We ran GGA-PBEsol on Ta2CoNi5Al4 in I4/mmm and found that its mixing enthalpy with respect to P4/mmm TaCo3Al2 and P4/mmm TaNi3Al2 is 7.939 meV/atom.